Relaxed structures from a DFT study of these cases:
- a regular As-As bond with added Cl near the interface of Al2O3 on As-terminated In0.5Ga0.5As(001)
- a regular As-As bond near the interface of Al2O3 on As-terminated In0.5Ga0.5As(001)

They can include metastable forms and reference structures, such as a clean host or a free molecule. Learned potentials proposed many of the starting structures, and made any amorphous part.

A periodic cell (Al58As56ClGa24H4In24O81, charge -1), relaxed in r2SCAN:
248
Lattice="11.849 0 0 0 11.7451 0 -0.5169 -0.4714 31.2563" pbc="T T T"
As 0.946 0.732 0.224
As 7.977 2.097 0.225
As 4.158 4.715 0.192
As 8.133 7.73 0.266
As 10.657 4.824 0.395
H 5.261 5.742 0.392
As 0.679 6.492 0.469
As 3.494 9.351 0.626
As 9.622 9.692 0.636
In -0.026 2.753 1.558
In 5.815 8.715 1.551
Ga 2.672 11.463 1.595
Ga 8.546 0.01 1.72
In 5.744 2.946 1.66
Ga 2.637 5.714 1.879
Ga 9.026 5.927 1.861
In 11.717 8.597 1.87
As 4.135 1.302 2.992
As 10.105 1.38 3.097
As 7.405 4.409 3.105
As 4.205 7.182 3.167
As 7.282 10.175 3.192
As 1.444 4.112 3.283
As 1.417 10.123 3.29
As 10.163 7.279 3.506
Ga 8.712 2.823 4.563
In 5.684 11.663 4.622
Ga 2.877 2.718 4.656
In 5.736 5.713 4.681
Ga 2.834 8.631 4.659
In 11.612 11.611 4.653
In 11.747 5.636 4.765
Ga 8.678 8.748 4.752
As 1.453 1.284 6.104
As 7.35 1.354 6.064
As 4.196 4.19 6.149
As 10.049 4.217 6.138
As 1.485 7.175 6.149
As 7.314 7.222 6.143
As 4.159 10.142 6.118
As 10.068 10.171 6.188
Ga 8.698 -0.097 7.584
In 5.793 2.76 7.634
In 11.705 2.766 7.576
Ga 2.822 5.689 7.584
Ga 8.701 5.741 7.58
In 11.698 8.646 7.601
In 5.747 8.695 7.628
Ga 2.794 11.573 7.598
As 10.092 1.319 9.042
As 1.437 4.254 9.043
As 4.163 7.164 9.041
As 4.174 1.281 9.075
As 7.359 4.282 9.073
As 10.074 7.186 9.058
As 1.449 10.113 9.072
As 7.364 10.172 9.064
In -0.156 -0.146 10.516
Ga 2.806 2.782 10.499
Ga 8.752 2.807 10.492
In 11.653 5.687 10.527
Ga 2.806 8.605 10.52
Ga 8.726 8.694 10.528
In 5.786 -0.149 10.591
In 5.73 5.724 10.555
As 1.412 1.371 11.961
As 7.404 1.392 11.989
As 4.154 4.212 12.012
As 10.104 4.185 12.019
As 1.404 7.149 11.968
As 7.339 7.212 11.972
As 4.213 10.032 11.972
As 10.122 10.146 11.996
Ga 2.822 -0.166 13.276
Ga 8.819 -0.03 13.439
Ga 2.705 5.636 13.444
Ga 8.682 5.688 13.372
In 5.821 2.823 13.527
In -0.146 8.64 13.469
In -0.144 2.767 13.587
In 5.797 8.624 13.579
As 4.157 1.247 14.758
As 10.014 7.115 14.809
As 1.46 10.235 14.776
As 7.491 10.256 14.83
As 4.054 7.066 14.87
As 7.346 4.391 15.021
As 10.153 1.321 15.133
As 1.407 4.234 15.107
Ga 2.921 8.834 16.188
In 5.684 -0.219 16.279
Ga 8.85 8.749 16.263
Ga 2.789 2.514 16.395
Ga 8.715 2.916 16.467
In 11.54 5.774 16.457
In 5.561 5.702 16.553
In -0.046 11.49 16.601
As 0.816 7.941 17.433
As 6.691 7.938 17.44
H 8.434 0.325 17.741
As 4.547 3.527 17.746
As 4.776 9.546 17.7
As 2.148 0.581 17.772
As 7.318 1.353 17.751
As 10.699 9.422 17.88
As 9.946 4.548 18.225
H 1.131 7.635 18.878
Al 2.978 3.951 19.429
O 9.64 -0.262 19.722
O 1.365 4.644 19.748
Al -0.22 3.756 19.84
O -0.046 1.978 19.886
O 6.806 5.95 19.851
Al 6.84 7.891 19.886
Al 8.565 5.745 19.967
Al 1.527 1.071 20.06
Cl 2.776 9.607 20.136
O 6.924 9.669 20.138
O 4.646 0.423 20.229
Al 7.44 1.758 20.187
O 8.735 7.509 20.402
Al 10.392 1.055 20.491
O 9.108 2.341 20.496
Al 8.35 10.674 20.496
O 2.723 2.477 20.627
O 3.779 5.121 20.58
Al 4.497 2.005 20.738
O 6.1 2.835 20.71
Al 5.672 10.887 20.704
Al 5.385 5.837 20.908
O 7.195 0.193 21
O 5.339 7.608 21.013
Al 2.063 5.753 21.091
O 0.986 0.033 21.347
O 11.107 3.824 21.578
O 8.711 4.965 21.583
O 0.284 6.351 21.635
O 2.586 7.305 21.622
Al 9.84 8.24 21.654
Al 3.941 8.509 21.844
O -0.31 8.882 21.85
O 9.124 9.87 21.871
Al 9.312 3.322 21.999
O 4.856 10.134 22.103
O 10.398 0.783 22.284
Al 0.693 10.386 22.303
O 6.205 5.184 22.407
Al 1.042 7.802 22.424
O 4.392 2.662 22.487
Al 6.157 3.372 22.46
O 1.881 4.664 22.518
Al 0.101 4.954 22.649
O 7.777 2.588 22.657
Al 2.677 3.14 22.769
Al 7.905 5.92 22.9
O 9.278 7.163 22.986
O 1.946 9.391 23.033
Al 9.744 10.878 23.182
Al 11.373 1.818 23.355
O 1.228 2.324 23.366
Al 4.844 11.012 23.637
O 10.089 3.023 23.675
O 4.095 7.815 23.672
O 5.916 0.789 23.778
O 11.429 10.775 23.774
O 8.498 0.021 24.039
Al 7.51 1.481 24.001
O 3.559 0.542 24.142
O 1.175 7.331 24.144
O 7.081 7.074 24.228
O 6.071 3.221 24.307
O 11.414 5.173 24.348
Al 4.648 1.975 24.44
O 8.293 4.88 24.371
O 6.171 10.051 24.439
Al 2.607 8.578 24.547
O 9.08 9.432 24.542
O 3.205 3.302 24.622
Al 8.807 7.715 24.623
Al 5.365 7.248 24.724
Al 9.92 4.312 24.9
O 3.781 9.998 24.883
Al 7.763 10.453 25.013
O -0.141 1.428 25.086
Al 6.645 4.698 25.084
Al 1.489 2.379 25.241
O 5.079 5.539 25.251
Al 0.788 6.091 25.343
Al -0.154 -0.301 25.384
Al 3.026 -0.283 25.677
O 7.935 1.707 25.785
Al 3.594 4.634 25.788
O 2.452 5.901 25.948
O 1.346 10.755 25.93
O 9.569 6.969 25.969
Al 5.336 9.869 26.025
O 2.45 1.307 26.302
O 4.959 1.989 26.267
O 0.97 3.682 26.263
O 5.339 8.105 26.305
O 2.249 8.448 26.319
O 9.861 3.483 26.449
O 10.291 -0.018 26.484
Al 9.592 1.67 26.553
O 7.144 10.268 26.648
Al 6.585 2.366 26.73
O 6.813 4.135 26.727
O 4.43 11.142 26.901
O 0.297 6.699 26.956
Al 10.58 7.554 27.256
O 11.161 9.241 27.284
Al 1.15 9.558 27.333
O 3.524 3.866 27.437
Al 3.526 2.047 27.528
Al 2.167 6.996 27.465
Al 1.117 3.653 27.995
Al 5.226 7.625 28.027
Al 10.637 10.816 28.003
O 3.852 6.535 28.24
O 9.421 1.923 28.34
Al 9.706 3.708 28.286
Al 6.77 4.86 28.329
Al 7.71 10.026 28.306
O 6.933 2.045 28.4
O 6.61 6.594 28.424
O 8.428 8.471 28.404
O 0.482 11.132 28.378
O 1.874 2.137 28.635
O 11.363 4.111 28.687
O 1.71 5.284 28.71
O 1.795 8.455 28.661
Al 4.775 11.245 28.658
O 8.473 4.906 28.759
O 10.339 6.758 28.847
O 4.731 9.163 28.776
O 9.076 11.114 28.766
O 4.477 1.359 28.905
Al 3.633 4.896 28.958
O 6.565 11.194 29.042
Al 8.449 6.856 29.104
Al 8.04 0.831 29.185
O 5.443 4.11 29.205
O 3.002 11.049 29.202
Al 1.571 0.461 29.348
Al -0.06 5.752 29.304
Al 3.088 9.281 29.575
Al 5.706 2.371 29.679
H 9.535 9.403 30.463

A periodic cell (Al58As56ClGa24H4In24O81, charge +1), relaxed in r2SCAN:
248
Lattice="11.849 0 0 0 11.7451 0 -0.5169 -0.4714 31.2563" pbc="T T T"
As 0.924 0.71 0.237
As 7.955 2.067 0.239
As 4.136 4.705 0.207
As 8.14 7.725 0.258
As 10.632 4.82 0.389
H 5.23 5.742 0.414
As 0.651 6.483 0.449
As 9.61 9.694 0.639
As 3.532 9.43 0.696
In 5.875 8.749 1.525
In 11.795 2.748 1.561
In 5.724 2.948 1.644
Ga 8.527 0.007 1.727
Ga 2.636 11.519 1.682
Ga 2.587 5.698 1.863
Ga 9.014 5.926 1.869
In 11.706 8.594 1.854
As 4.118 1.336 3.019
As 10.066 1.401 3.104
As 7.373 4.424 3.092
As 4.133 7.237 3.104
As 7.267 10.191 3.224
As 1.401 4.117 3.291
As 1.363 10.137 3.308
As 10.144 7.294 3.504
Ga 8.672 2.846 4.573
In 5.712 5.761 4.639
In 5.642 11.669 4.638
Ga 2.843 2.742 4.67
Ga 2.786 8.651 4.669
In 11.563 11.639 4.663
In 11.71 5.648 4.771
Ga 8.662 8.757 4.762
As 1.417 1.303 6.109
As 7.306 1.375 6.064
As 4.168 4.247 6.121
As 10.007 4.238 6.149
As 7.28 7.233 6.139
As 4.101 10.165 6.129
As 1.44 7.195 6.157
As 10.03 10.193 6.198
Ga 8.65 -0.08 7.584
In 5.758 2.802 7.622
In 11.668 2.78 7.578
Ga 2.792 5.717 7.581
Ga 8.66 5.749 7.604
In 5.702 8.709 7.61
In 11.653 8.668 7.609
Ga 2.74 11.599 7.626
As 10.049 1.331 9.035
As 1.401 4.284 9.026
As 4.129 7.186 9.037
As 7.302 10.191 9.046
As 4.126 1.34 9.072
As 7.315 4.29 9.098
As 10.025 7.217 9.074
As 1.382 10.137 9.099
Ga 2.761 2.841 10.511
Ga 8.719 2.794 10.507
In 11.628 5.708 10.517
Ga 2.764 8.62 10.511
Ga 8.642 8.714 10.525
In 5.735 -0.119 10.567
In 11.613 -0.127 10.554
In 5.683 5.749 10.566
As 1.357 1.421 11.943
As 4.153 10.07 11.944
As 7.358 1.374 12.003
As 10.081 4.197 11.997
As 1.39 7.156 11.974
As 7.279 7.235 11.994
As 9.984 10.179 12.014
As 4.103 4.273 12.05
Ga 2.764 -0.12 13.236
Ga 8.651 5.684 13.345
In 11.605 8.631 13.369
Ga 8.694 -0.049 13.548
In 5.79 2.845 13.498
Ga 2.702 5.711 13.535
In -0.173 2.809 13.592
In 5.705 8.656 13.566
As 1.289 10.295 14.627
As 4.174 1.216 14.71
As 10.035 7.07 14.755
As 7.358 4.356 14.979
As 4.002 7.216 14.997
As 7.323 10.204 14.975
As 10.106 1.371 15.133
As 1.399 4.234 15.161
Ga 8.84 8.628 16.219
Ga 2.632 8.987 16.172
Ga 2.886 2.501 16.325
In 5.566 -0.198 16.445
Ga 8.697 2.928 16.52
In 5.584 5.641 16.522
In 11.504 5.771 16.503
In -0.172 11.444 16.498
As 6.988 7.65 17.446
As 0.595 8.05 17.432
H 8.425 0.312 17.745
As 2.041 0.566 17.813
As 7.316 1.345 17.809
As 4.61 3.409 17.762
As 10.513 9.495 17.827
As 3.662 10.418 17.896
As 10.022 4.486 18.27
Cl 3.373 6.865 18.437
H 0.932 7.885 18.889
Al 3.179 4.761 19.006
O 9.627 -0.241 19.729
O 1.524 4.673 19.733
O 6.868 5.933 19.849
O 0.028 1.925 19.901
Al -0.034 3.73 19.862
Al 6.916 7.892 19.896
Al 8.63 5.745 19.969
O 6.883 9.689 20.088
Al 1.575 1.008 20.203
O 4.629 0.46 20.28
Al 7.448 1.779 20.27
O 8.765 7.521 20.418
Al 10.413 1.059 20.485
O 9.145 2.346 20.491
Al 8.342 10.676 20.481
Al 4.425 2.086 20.716
O 6.081 2.865 20.692
O 3.901 5.11 20.664
Al 5.669 10.927 20.725
O 2.634 2.259 20.941
Al 5.506 5.795 20.948
O 7.189 0.183 21.032
O 5.485 7.573 21.116
Al 2.19 5.766 21.154
O 1.046 -0.241 21.255
O 2.664 7.461 21.524
O 11.187 3.826 21.564
O 8.77 4.979 21.595
O 0.427 6.332 21.645
Al 9.833 8.245 21.694
O -0.316 8.829 21.91
O 9.119 9.875 21.862
Al 9.354 3.331 21.983
O 4.727 10.078 22.032
Al 4.153 8.335 22.053
O 10.47 0.76 22.275
Al 0.628 10.335 22.412
O 4.443 2.691 22.524
Al 6.165 3.353 22.458
O 1.975 4.646 22.547
O 6.277 5.159 22.453
Al 1.088 7.79 22.455
O 7.786 2.554 22.594
Al 2.657 3.027 22.652
Al 0.194 4.929 22.656
Al 7.949 5.901 22.937
O 9.288 7.164 23.012
O 1.92 9.361 23.087
Al 9.718 10.878 23.195
Al 11.357 1.813 23.403
O 1.196 2.327 23.393
Al 4.79 10.988 23.614
O 10.082 3.019 23.658
O 5.889 0.744 23.758
O 4.133 7.731 23.758
O 11.394 10.77 23.825
O 8.463 0.035 24.003
Al 7.468 1.503 23.999
O 3.526 0.513 24.13
O 1.252 7.244 24.16
O 6.157 3.136 24.324
O -0.399 5.141 24.337
O 7.107 7.065 24.267
Al 4.63 1.953 24.421
O 8.323 4.858 24.393
O 6.133 10.009 24.389
O 9.053 9.449 24.527
O 3.211 3.252 24.647
Al 8.812 7.728 24.644
Al 2.592 8.537 24.602
Al 5.415 7.178 24.818
Al 9.954 4.296 24.902
O 3.763 9.965 24.874
Al 7.717 10.465 24.97
O -0.158 1.435 25.133
Al 6.693 4.625 25.109
Al 1.514 2.396 25.237
O 5.128 5.466 25.274
Al -0.158 -0.297 25.429
Al 0.851 5.98 25.376
Al 3.006 -0.305 25.681
O 7.94 1.667 25.794
Al 3.619 4.581 25.8
O 1.338 10.728 25.947
O 2.527 5.893 25.982
O 9.594 6.963 25.963
Al 5.32 9.847 26.008
O 0.997 3.732 26.247
O 2.432 1.286 26.306
O 4.957 1.944 26.262
O 5.341 8.089 26.349
O 9.877 3.458 26.447
O 2.251 8.431 26.364
O 10.28 -0.047 26.505
Al 9.594 1.645 26.56
O 7.112 10.273 26.611
Al 6.583 2.31 26.739
O 6.831 4.077 26.755
O 4.397 11.094 26.908
O 0.325 6.642 26.97
Al 10.619 7.52 27.239
O 11.169 9.21 27.297
Al 1.15 9.54 27.369
Al 3.524 2.012 27.525
O 3.532 3.829 27.458
Al 2.191 6.967 27.497
Al 1.127 3.642 27.994
Al 10.624 10.779 28.017
Al 5.237 7.605 28.075
O 9.415 1.906 28.347
Al 9.711 3.688 28.283
O 3.864 6.516 28.29
Al 7.685 10.019 28.274
O 6.921 2.007 28.414
Al 6.775 4.812 28.352
O 6.61 6.549 28.437
O 8.373 8.458 28.394
O 0.469 11.104 28.398
O 1.856 2.112 28.633
O 11.369 4.099 28.679
O 1.724 5.261 28.722
O 1.784 8.418 28.701
Al 4.755 11.204 28.667
O 8.483 4.885 28.764
O 10.334 6.752 28.832
O 4.719 9.135 28.826
O 9.059 11.088 28.766
O 4.458 1.319 28.909
Al 3.643 4.865 28.974
O 6.547 11.17 29.034
Al 8.443 6.839 29.073
Al 8.036 0.807 29.189
O 5.442 4.073 29.231
O 2.983 11.012 29.23
Al -0.055 5.748 29.269
Al 1.56 0.442 29.356
Al 3.074 9.245 29.605
Al 5.691 2.327 29.68
H 9.493 9.423 30.46

A periodic cell (Al58As56ClGa24H4In24O81, charge +1), relaxed in r2SCAN:
248
Lattice="11.849 0 0 0 11.7451 0 -0.5169 -0.4714 31.2563" pbc="T T T"
As 0.903 0.717 0.219
As 4.136 4.704 0.22
As 7.965 2.076 0.269
As 8.106 7.732 0.258
As 10.633 4.817 0.405
H 5.245 5.721 0.435
As 0.655 6.484 0.511
As 3.45 9.335 0.642
As 9.588 9.689 0.646
In 11.788 2.738 1.56
In 5.776 8.71 1.554
Ga 2.625 11.452 1.599
In 5.708 2.917 1.687
Ga 8.515 -0.008 1.75
Ga 2.607 5.7 1.909
Ga 8.987 5.923 1.854
In 11.671 8.593 1.887
As 4.082 1.286 3
As 10.072 1.372 3.11
As 7.37 4.401 3.104
As 4.167 7.179 3.179
As 7.237 10.161 3.204
As 1.401 4.095 3.292
As 1.372 10.117 3.295
As 10.113 7.268 3.51
Ga 8.669 2.816 4.56
In 5.63 11.647 4.624
Ga 2.829 2.702 4.662
In 5.693 5.696 4.675
Ga 2.781 8.624 4.658
In 11.565 11.597 4.658
In 11.698 5.623 4.761
Ga 8.627 8.733 4.753
As 1.4 1.272 6.107
As 7.297 1.348 6.057
As 4.147 4.184 6.146
As 9.997 4.212 6.14
As 1.429 7.169 6.147
As 7.26 7.208 6.142
As 4.093 10.139 6.12
As 10.012 10.161 6.187
Ga 8.635 -0.106 7.567
In 5.743 2.756 7.621
In 11.647 2.751 7.56
Ga 2.771 5.684 7.566
Ga 8.645 5.732 7.571
In 11.635 8.634 7.589
In 5.672 8.675 7.602
Ga 2.733 11.571 7.6
As 10.028 1.311 9.029
As 1.379 4.251 9.019
As 4.105 7.147 9.043
As 7.275 10.164 9.031
As 4.111 1.296 9.072
As 7.302 4.277 9.073
As 10.004 7.184 9.056
As 1.382 10.102 9.07
Ga 2.751 2.811 10.478
Ga 8.697 2.798 10.472
In 11.591 5.669 10.488
Ga 2.735 8.589 10.495
Ga 8.609 8.68 10.481
In 11.615 11.584 10.495
In 5.715 -0.149 10.555
In 5.68 5.719 10.553
As 1.345 1.387 11.913
As 1.336 7.128 11.948
As 4.147 10.025 11.943
As 9.974 10.152 11.938
As 7.328 1.391 11.967
As 4.087 4.235 12.038
As 10.04 4.186 12.002
As 7.262 7.215 11.997
Ga 2.738 -0.166 13.183
In 11.493 8.556 13.322
Ga 8.691 -0.049 13.418
Ga 8.614 5.666 13.364
In -0.194 2.773 13.536
In 5.775 2.833 13.501
Ga 2.67 5.696 13.464
In 5.706 8.65 13.579
As 1.19 10.261 14.533
As 4.149 1.151 14.717
As 9.959 7.056 14.831
As 7.481 10.167 14.877
As 7.276 4.398 15.024
As 3.988 7.139 14.957
As 10.055 1.363 15.081
As 1.384 4.204 15.08
Ga 2.496 8.819 15.939
In 5.888 -0.108 16.298
Ga 2.906 2.577 16.263
In 11.508 5.693 16.438
Ga 8.757 8.552 16.392
In 11.551 11.365 16.406
Ga 8.686 2.963 16.46
In 5.628 5.815 16.629
As 3.604 10.619 17.315
As 0.678 7.926 17.403
As 6.591 8.092 17.45
As 1.893 0.635 17.658
As 4.588 3.566 17.69
H 8.51 0.397 17.798
As 7.381 1.408 17.854
As 10.62 9.407 17.904
As 10.001 4.495 18.258
H 1.213 7.738 18.804
Cl 3.652 9.48 19.285
Al 3.051 3.985 19.396
O 1.44 4.675 19.748
O 9.651 -0.237 19.752
O 6.885 5.925 19.815
Al 6.924 7.888 19.839
O 0.056 1.952 19.897
Al -0.125 3.752 19.865
Al 8.638 5.748 19.963
Al 1.627 1.042 20.072
O 6.94 9.673 20.156
O 4.622 0.381 20.299
Al 7.492 1.772 20.323
O 2.798 2.443 20.413
O 8.798 7.515 20.389
Al 10.451 1.062 20.501
O 9.183 2.349 20.535
O 3.852 5.173 20.542
Al 8.367 10.682 20.521
O 6.092 2.821 20.725
Al 5.681 10.853 20.741
Al 4.501 1.984 20.769
Al 5.494 5.795 20.88
O 7.195 0.181 21.049
Al 2.164 5.844 21.046
O 5.482 7.559 21.09
O 1.201 -0.119 21.269
O 2.671 7.506 21.448
O 11.196 3.853 21.597
O 8.769 4.985 21.595
O 0.41 6.4 21.596
Al 9.878 8.251 21.654
O -0.269 8.907 21.839
O 9.158 9.874 21.881
Al 9.367 3.354 22.022
Al 4.171 8.351 22.033
O 4.789 10.071 22.1
O 10.57 0.769 22.276
O 6.254 5.163 22.405
Al 1.114 7.863 22.395
Al 0.689 10.414 22.371
O 4.364 2.705 22.48
Al 6.164 3.368 22.472
O 2.011 4.789 22.519
O 7.798 2.574 22.617
Al 0.203 5.011 22.638
Al 7.942 5.925 22.92
Al 2.753 3.295 22.955
O 9.319 7.178 22.989
O 1.977 9.414 23.032
Al 9.759 10.835 23.236
Al 11.438 1.876 23.362
O 1.279 2.452 23.381
Al 4.826 11.005 23.644
O 5.914 0.788 23.744
O 10.113 3.026 23.685
O 4.136 7.741 23.738
O 11.441 10.734 23.818
O 8.513 0.045 24.014
Al 7.509 1.498 24.005
O 1.254 7.323 24.097
O 3.569 0.541 24.172
O 7.119 7.095 24.224
O 6.115 3.185 24.307
O -0.377 5.183 24.328
O 8.325 4.871 24.385
O 6.177 10.061 24.425
Al 4.677 1.95 24.499
O 9.09 9.461 24.535
Al 8.839 7.736 24.624
Al 2.614 8.588 24.578
O 3.28 3.329 24.701
Al 5.431 7.214 24.803
Al 9.973 4.324 24.92
O 3.799 9.984 24.885
O -0.038 1.396 25.041
Al 7.766 10.483 25.006
Al 6.702 4.639 25.129
Al 1.51 2.369 25.292
O 5.151 5.511 25.302
Al 0.831 6.119 25.333
Al -0.124 -0.303 25.412
Al 3.047 -0.293 25.716
O 7.922 1.681 25.805
Al 3.649 4.654 25.879
O 1.377 10.742 25.939
O 2.483 5.901 25.957
O 9.601 6.971 25.954
Al 5.365 9.868 26.037
O 2.483 1.302 26.334
O 4.98 1.975 26.302
O 0.983 3.673 26.294
O 5.37 8.109 26.339
O 2.261 8.438 26.333
O 10.321 0.024 26.492
O 9.878 3.469 26.46
Al 9.559 1.672 26.605
O 7.16 10.277 26.637
Al 6.597 2.326 26.8
O 6.843 4.09 26.771
O 0.312 6.722 26.919
O 4.449 11.125 26.916
Al 10.596 7.557 27.259
O 11.167 9.254 27.272
Al 1.159 9.554 27.352
O 3.543 3.863 27.494
Al 2.161 6.983 27.499
Al 3.528 2.043 27.587
Al 1.123 3.661 28.028
Al 10.652 10.825 28.012
Al 5.233 7.623 28.069
Al 9.717 3.707 28.322
O 3.862 6.525 28.255
Al 7.729 10.015 28.301
O 9.412 1.928 28.376
Al 6.782 4.85 28.367
O 6.617 6.585 28.432
O 8.448 8.458 28.373
O 0.497 11.134 28.373
O 6.936 2.02 28.461
O 1.884 2.139 28.661
O 11.372 4.107 28.716
O 1.702 5.31 28.721
O 1.792 8.447 28.672
Al 4.781 11.222 28.686
O 8.489 4.914 28.771
O 10.363 6.759 28.849
O 4.725 9.159 28.804
O 9.085 11.112 28.761
O 4.489 1.341 28.938
Al 3.646 4.901 29.015
Al 8.464 6.856 29.112
O 6.577 11.165 29.051
Al 8.036 0.804 29.241
O 5.458 4.103 29.246
O 3 11.044 29.21
Al 1.571 0.458 29.373
Al -0.068 5.741 29.367
Al 3.076 9.277 29.6
Al 5.705 2.362 29.736
H 9.508 9.419 30.477

A periodic cell (Al58As56ClGa24H4In24O81, charge +1), relaxed in r2SCAN:
248
Lattice="11.849 0 0 0 11.7451 0 -0.5169 -0.4714 31.2563" pbc="T T T"
As 8.027 2.104 0.185
As 4.169 4.77 0.183
As 8.321 7.783 0.193
As 0.892 0.711 0.298
As 10.628 4.857 0.319
As 0.602 6.556 0.257
H 5.241 5.835 0.356
As 9.742 9.795 0.588
As 3.74 9.493 0.959
In 6.248 8.98 1.296
In -0.025 2.851 1.55
In 5.737 3.047 1.594
Ga 8.63 0.118 1.682
Ga 2.487 5.805 1.675
In 11.756 8.618 1.812
Ga 2.571 11.649 1.843
Ga 9.097 5.979 1.853
As 3.875 7.624 2.707
As 4.166 1.441 3.014
As 7.399 4.526 3.01
As 10.084 1.549 3.087
As 1.44 4.261 3.228
As 7.372 10.339 3.199
As 1.27 10.239 3.342
As 10.186 7.375 3.482
In 5.684 0.015 4.628
Ga 2.878 2.897 4.622
Ga 8.679 2.962 4.576
In 5.84 5.933 4.575
In 11.543 0.091 4.695
Ga 2.723 8.804 4.658
Ga 8.749 8.894 4.734
In 11.742 5.737 4.767
As 7.32 1.491 6.044
As 4.192 4.465 6.01
As 1.463 1.461 6.074
As 10.026 4.343 6.13
As 1.456 7.304 6.137
As 7.316 7.426 6.104
As 4.125 10.257 6.086
As 10.064 10.327 6.199
Ga 2.778 -0.019 7.581
Ga 8.665 0.043 7.596
In 11.69 2.898 7.591
In 5.768 2.971 7.563
Ga 2.814 5.858 7.579
Ga 8.679 5.872 7.571
In 5.709 8.84 7.636
In 11.688 8.797 7.611
As 10.07 1.447 9.035
As 4.154 1.475 9.008
As 1.431 4.409 9.012
As 4.145 7.3 9.044
As 10.04 7.335 9.029
As 7.33 4.431 9.052
As 1.427 10.276 9.058
As 7.33 10.314 9.052
In 11.66 -0.013 10.543
Ga 2.784 2.936 10.494
Ga 8.726 2.939 10.485
In 11.631 5.835 10.505
Ga 2.764 8.746 10.512
Ga 8.685 8.825 10.531
In 5.748 0.024 10.557
In 5.701 5.851 10.575
As 1.389 1.525 11.948
As 4.178 10.182 11.917
As 7.366 1.533 11.971
As 4.125 4.345 12.028
As 10.095 4.32 11.983
As 1.363 7.292 11.962
As 7.312 7.336 11.972
As 10.078 10.265 11.998
Ga 2.789 -0.04 13.248
Ga 8.756 0.086 13.435
Ga 8.671 5.798 13.36
Ga 2.668 5.783 13.461
In -0.208 8.75 13.496
In 5.718 8.745 13.545
In -0.157 2.929 13.594
In 5.791 2.938 13.552
As 1.41 10.381 14.741
As 4.126 1.333 14.751
As 9.949 7.222 14.837
As 7.374 10.379 14.8
As 3.998 7.223 14.893
As 7.356 4.497 15.01
As 10.122 1.45 15.08
As 1.394 4.375 15.147
Ga 8.695 8.869 16.226
Ga 2.813 8.999 16.231
In 5.633 -0.104 16.337
Ga 2.78 2.572 16.416
Ga 8.718 3.006 16.468
In 5.514 5.756 16.519
In 11.506 5.912 16.507
In -0.106 -0.112 16.566
As 0.613 8.195 17.436
As 6.572 8.025 17.475
H 8.467 0.369 17.701
As 7.351 1.399 17.747
As 4.652 3.457 17.704
As 2.11 0.621 17.779
As 10.493 9.628 17.788
As 4.667 9.705 17.804
As 10.049 4.516 18.248
Cl 3.178 6.756 18.45
H 0.855 8.002 18.91
Al 3.147 4.653 19.015
O 9.564 -0.269 19.775
O 1.504 4.576 19.776
O 6.875 5.885 19.813
O -0.045 1.887 19.937
Al -0.067 3.678 19.851
Al 6.898 7.825 19.893
Al 8.637 5.698 19.96
Al 1.514 0.961 20.126
Al 7.391 1.729 20.205
O 6.898 9.591 20.208
O 4.529 0.353 20.291
O 8.772 7.473 20.385
Al 10.352 1.04 20.498
O 9.078 2.32 20.49
Al 8.295 10.635 20.529
O 6.011 2.775 20.706
O 3.881 5.033 20.672
Al 5.597 10.813 20.652
Al 4.365 1.968 20.755
Al 5.497 5.706 20.904
O 7.104 0.143 20.975
O 2.576 2.169 20.977
O 5.476 7.474 21.132
O 0.996 -0.291 21.215
Al 2.185 5.682 21.172
O 11.15 3.782 21.565
O 8.733 4.949 21.595
O 2.665 7.375 21.583
O 0.431 6.278 21.672
Al 9.823 8.2 21.673
O -0.319 8.769 21.916
O 9.124 9.832 21.889
Al 9.306 3.305 21.973
O 4.713 9.988 22.049
Al 4.165 8.24 22.079
O 10.412 0.762 22.306
O 6.237 5.085 22.434
Al 0.632 10.284 22.382
Al 6.117 3.28 22.462
Al 1.083 7.735 22.48
O 7.755 2.523 22.616
O 4.392 2.591 22.562
O 1.934 4.536 22.573
Al 2.595 2.909 22.653
Al 0.163 4.873 22.652
Al 7.879 5.868 22.916
O 9.254 7.117 22.986
O 1.901 9.313 23.113
Al 9.732 10.885 23.158
Al 11.28 1.814 23.444
O 1.163 2.191 23.512
Al 4.798 10.906 23.616
O 10.046 3.059 23.653
O 5.894 0.67 23.767
O 4.117 7.666 23.807
O 11.397 10.749 23.803
O 8.442 -0.054 23.99
Al 7.481 1.428 23.973
O 3.527 0.426 24.166
O 7.08 7.059 24.246
O 1.228 7.217 24.214
O 6.101 3.074 24.34
O -0.384 5.107 24.347
Al 4.631 1.864 24.43
O 8.253 4.844 24.387
O 6.122 9.94 24.44
Al 8.79 7.669 24.615
Al 2.581 8.483 24.625
O 9.048 9.376 24.627
O 3.212 3.175 24.708
Al 9.907 4.368 24.877
Al 5.42 7.152 24.858
O 3.752 9.893 24.91
Al 7.716 10.41 25.012
Al 6.669 4.53 25.136
O 11.416 1.405 25.213
Al 1.575 2.369 25.286
O 5.142 5.43 25.334
Al -0.217 -0.384 25.433
Al 0.837 5.931 25.395
O 8.053 1.662 25.721
Al 2.968 11.344 25.697
Al 3.642 4.516 25.827
O 9.629 6.824 25.875
O 2.504 5.797 25.995
O 1.287 10.652 25.971
Al 5.305 9.824 26.06
O 2.409 1.195 26.332
O 5.004 1.778 26.28
O 0.979 3.623 26.313
Al 9.798 1.64 26.386
O 9.888 3.517 26.395
O 5.364 8.06 26.408
O 2.238 8.343 26.419
O 10.248 -0.184 26.535
Al 6.661 2.161 26.694
O 7.059 10.369 26.657
O 6.828 3.946 26.773
O 4.258 10.94 27.021
O 0.301 6.521 27.068
Al 10.566 7.465 27.177
O 11.163 9.116 27.293
Al 1.13 9.441 27.404
Al 3.575 1.873 27.525
O 3.569 3.692 27.454
Al 2.242 6.853 27.517
Al 10.593 10.673 28.025
Al 1.141 3.528 28.051
Al 5.227 7.509 28.107
O 9.623 1.922 28.248
Al 9.766 3.721 28.179
O 3.908 6.356 28.241
O 7.029 1.734 28.344
O 8.335 8.456 28.306
Al 7.61 10.034 28.331
Al 6.789 4.71 28.358
O 6.61 6.457 28.469
O 0.452 10.972 28.464
O 1.861 1.99 28.683
O -0.454 4.098 28.67
O 8.495 4.825 28.732
O 1.785 5.158 28.703
O 10.266 6.72 28.758
O 1.721 8.254 28.768
Al 4.653 11.009 28.779
O 9.039 11.085 28.81
O 4.458 1.163 28.933
Al 3.68 4.724 28.955
Al -0.012 5.801 29.023
Al 8.42 6.831 28.998
O 4.553 8.896 28.958
Al 8.408 0.976 29.187
O 5.51 3.864 29.218
O 6.339 10.818 29.214
Al 1.533 0.334 29.424
O 2.927 10.836 29.465
Al 5.798 2.096 29.599
Al 2.971 9.041 29.738
H 9.648 9.484 30.412
